When the etch step (*Ge)(*GeH)(*Si)Si(OH) + HBr(g) → (*Ge)(*GeH)SiBr(OH) + *SiH (HBr breaking the Si-Si back bond) on (OH + H)/Si0.5Ge0.5(100) (one Si–OH and one Ge–H per dimer, alternate sides of the row) (at the Si that starts bonded to O at 1.66, Si at 2.36, Ge at 2.40 and Ge at 2.47 Å, whose 2.36 Å bond breaks, 1.22 nm² cell) is calculated with rev-vdW-DF2//r²SCAN+rVV10 (remark: not checked against measurements; one random arrangement of the alloy; other bonds change too), the reaction energy (from the separated reactants to the product) is -0.65 eV.

When atomic Al adsorbed on Al-terminated γ-TiAl(110) is calculated with RPBE//rev-vdW-DF2 (remark: the same calculation in rev-vdW-DF2 missed its lab check), the formation energy (against Al(s)) is 0.30 eV.

We ran DFT (PBEsol) on Pca2₁ ZrO2 with Y on 3.12% and Ta on 3.12% of the cation sites (stress-free, one quasi-random Zr30YTaO64 cell, uniform polarization reversal with oxygen crossing the cation planes, through Pbcm) (remark: the same calculation in r2SCAN+rVV10 missed its lab check; real films switch at far lower fields) and found that its intrinsic coercive field from the path's steepest slope (forward) is 14.6 MV/cm and its intrinsic coercive field from the path's steepest slope (backward) is 14.9 MV/cm.

When a nearest-neighbor H_i–N_i pair in monoclinic HfO2 (P21/c, No. 14) (net spin 1 μB at charge +1 and 0 μB at charge 0, in a metastable form at charge 0) is calculated with HISS (remark: one charge is never the lowest (negative U); such values missed their lab check), the vertical emission energy if radiative (electron capture at charge +1) is 2.26 eV and the vertical photoionization energy (electron release from charge 0) is 5.42 eV.

When Ti at the Σ9 (114)[1-10] symmetric tilt grain boundary in fcc Cu (substituting for Cu on the boundary plane, one solute atom per 1.08 nm²) is calculated with r2SCAN meta-GGA (remark: this method missed its lab check), the segregation energy from a substitutional site in bulk Cu (negative if bound) is 0.02 eV.

We ran B2GP-PLYP-D3(BJ)//ωB97X-D3(BJ) on gaseous RhI4 (name: rhodium tetraiodide) (remark: not checked against measurements; a ground state's spin is unsure) and found that its adiabatic ionization energy (the cation is rearranged) is 9.03 eV and its adiabatic electron affinity is 3.88 eV.

We ran r²SCAN+rVV10 on SiH2Cl2 on the Si(100)-(2×1):Cl surface, one Cl on every dimer atom (coverage 0.85 per nm², intact) (remark: not checked against measurements) and found that its adsorption energy (negative if bound) is -0.24 eV.

When interstitial O in α-Al2O3 (R-3c) (net spin 0 μB at charge 0 and 1 μB at charge -1) is calculated with HISS + one-dimensional multiphonon theory with HSE06 coupling (remark: one charge is never the lowest (negative U); from an extrapolated curve; other routes probably dominate; such values missed their lab check badly, and real capture can be far faster), the direct multiphonon capture cross-section at 300 K (electron capture at charge 0) is 1.2e-19 cm².

We ran PBEsol on HSE06 geometries on the N_O defect in monoclinic ZrO2 (P21/c, No. 14) (charge 0, spin 1/2, on the O site with 3 Zr at a mean 2.09 Å, about C1 symmetry, nucleus: O with 3 Zr at 2.04 to 2.17 Å, 2.79 Å from the atom with the most spin) (remark: this charge is never the stable one) and found that its isotropic ¹⁷O hyperfine coupling a is -9.68 MHz, its axial ¹⁷O hyperfine coupling b (A∥ = a + 2b) is -7.48 MHz and its net spin on the atom (in its Voronoi cell) is 0.047 electrons.

When an isolated system of one neutral boron atom and one neutral cadmium atom (lowest electronic state found, relative to the separate atoms) is calculated with scalar-relativistic r²SCAN (remark: not checked against measurements), the interaction energy (0.9 Å apart) is 65.09 eV, the interaction energy (1 Å apart) is 41.28 eV, the interaction energy (1.1 Å apart) is 26.82 eV, the interaction energy (1.2 Å apart) is 17.62 eV, the interaction energy (1.3 Å apart) is 11.56 eV and the interaction energy (1.4 Å apart) is 7.495 eV.

When the ligand transfer F* + TiCl4 → Cl* + TiFCl3, which hands Cl to a top Zr atom (originally bonded to 6 F) on β-ZrF4 (100) surface (1.54 nm² cell) is calculated with r²SCAN+rVV10 (remark: the saddle may be that of another motion), the Cl-Zr distance at the transition state (a bond that the reaction forms) is 2.35 Å, the Ti-F distance at the transition state (a bond that the reaction forms) is 1.90 Å, the Ti-Cl distance at the transition state (a bond that the reaction breaks) is 3.76 Å, the F-Zr distance at the transition state (a bond that the reaction breaks) is 2.23 Å and the lower bound on the transition state's imaginary frequency is 66 cm-1.

We ran HSE06 on r²SCAN geometries on an O atom (bonded to 1 In, 1 Ga and 1 Zn; 3.85 Å from the defect) at an O vacancy holding two H (charge 0; as two H on metals; the missing O was bonded to 2 In and 1 Zn; nearest metals In at 2.0 Å, In at 2.4 Å, Zn at 3.2 Å, Ga at 3.3 Å and Ga at 3.6 Å) in amorphous InGaZnO4 (remark: such values missed their lab check; a learned potential made the glass) and found that its quadrupole coupling C_Q of ¹⁷O is 5.08 MHz.

We ran rev-vdW-DF2 on the (001) surface plane of NiSi (Pnma, No. 62) (outer planes as cut: Ni/Ni/Si/Si at depths of 0.0/0.7/1.3/2.2 Å, axes: 5.2 × 3.4 × 5.6 Å) (remark: not checked against measurements) and found that its surface energy (at mid-range chemical potentials) is 2.91 J/m², its surface energy (Si-poor limit) is 2.75 J/m² and its surface energy (Si-rich limit) is 3.08 J/m².

We ran DFT (PBEsol) on randomly distributed V vacancies in Al3V (I4/mmm, No. 139) (D022 structure, 6.2 per 100 lattice sites, or 25% of the V sites) and found that its density is 3.42 g/cm³ and its volume change from the perfect crystal with as many sites (uncertain by 0.5 points or more) is 0.2 %.

We ran r2SCAN meta-GGA on the CsCl-type RhAl(110) / 4 atomic planes of bcc Ta(110) / CsCl-type RhAl(110) junction (listed from the bottom up, matched at 4:6:4 surface cells, strained by up to 2.7%, each crystal's close-packed rows turned from the last one's by 16° then 16°) (remark: an idealized interface) and found that its interlayer spacing (between the lower RhAl and the Ta) is 2.35 Å, its shortest Al-Ta distance (between the lower RhAl and the Ta) is 2.81 Å and its shortest Rh-Ta distance (between the lower RhAl and the Ta) is 2.76 Å.

We ran rev-vdW-DF2 on one Pt atom on a free-standing trigonal-prismatic (1H) TaS2 monolayer lacking one S atom in the upper face and the S atom directly beneath it (where it lands, in a periodic sheet of 46 atoms) and found that its work function (on the atom's side) is 5.86 eV.

We ran r²SCAN molecular dynamics on the N recoil in Si3N4 (β-Si3N4 structure, off the threefold axes, bonded to 3 Si, 182-atom cell at 0 K, kicked along [-0.03 -0.1 0.13 1], 60° from pointing at a bonded neighbour, on a line that passes 0.3 Å from the Si atom 3.4 Å ahead) and found that its farthest excursion of the struck atom (after a recoil of 35.7 eV) is 2.33 Å, its farthest excursion of the struck atom (after a recoil of 42.8 eV) is 2.40 Å, its farthest excursion of the struck atom (after a recoil of 51.4 eV) is 2.95 Å, its farthest excursion of the struck atom (after a recoil of 56.3 eV) is 3.45 Å and its farthest excursion of the struck atom (after a recoil of 61.6 eV) is 3.80 Å.

When Ge on Sn's site beside a vacancy of S in free-standing monolayer 1T-SnS2 is calculated with rev-vdW-DF2 (remark: such values missed their lab check), the transition level above valence band (+2/+1) is 0.31 eV, the transition level below conduction band (+2/+1) is 1.18 eV, the transition level relative to the vacuum level (+2/+1) is -6.64 eV, the transition level above valence band (+1/0) is 0.67 eV, the transition level below conduction band (+1/0) is 0.81 eV and the transition level relative to the vacuum level (+1/0) is -6.27 eV.

We ran r²SCAN ΔSCF on r²SCAN+rVV10 geometries on a surface Ru atom (bonded to 9 Ru, and to Cl of the adsorbate; 1.2 Å below the adsorbate-free surface's top heavy atom; one of 2 alike) beside intact adsorbed MoCl5 on Ru(0001)-p(2×2)-O (θ = 1/4, hcp sites) (coverage 0.99 per nm²) (remark: its lab check passed, but had no case like this; at best metastable, as a reacted form is lower) and found that its core-level Ru 3d5/2 binding energy (from the Fermi level, calibrated to one measured line) is 279.67 eV, its core-level Ru 3d5/2 binding-energy shift (relative to the substrate's own line) is -0.32 eV, its initial-state part of the Ru 3d5/2 shift (relative to the substrate's own line) is -0.28 eV and its final-state (screening) part of the Ru 3d5/2 shift (relative to the substrate's own line) is -0.04 eV.

When gaseous C4H11ClGe (SMILES [CH3][Ge]([CH3])([CH3])[CH2]Cl) (from the crystal with space group Pna21, 4 formula units per primitive cell, hypothetical packing copied from the Si analogue) is calculated with rev-vdW-DF2, the dipole moment is 2.11 D, the lowest harmonic wavenumber is 53 cm-1 and the mean Ge-C bond length is 1.966 Å.

When the gas-phase ion-pair formation e⁻ + Pd(allyl)(OH) → Pd(OH)⁻ + allyl⁺ + e⁻ is calculated with CCSD(T)//ωB97X-D3(BJ) (remark: not checked against measurements), the thermochemical threshold energy at 0 K is 9.64 eV.

We ran rev-vdW-DF2 on aniline adsorbed on bare TiN(100) (coverage 0.86 per nm², intact) (remark: the same calculation in r2SCAN+rVV10 missed its lab check) and found that its adsorption energy (negative if bound) is -1.16 eV.

When the gas-phase dissociation Cu(OiPr)⁻ → Cu + OiPr⁻ is calculated with ωB97M-V//ωB97X-D3(BJ) (remark: not checked against measurements), the dissociation energy at 0 K is 1.91 eV.

We ran CCSD(T)//PBE0-D3(BJ) on the gas-phase reaction Ti(NMe2)2(OiPr)2 → Ti(NMe2)2(OiPr) + OiPr (remark: not checked against measurements) and found that its bond dissociation enthalpy at 298 K is 451.1 kJ/mol.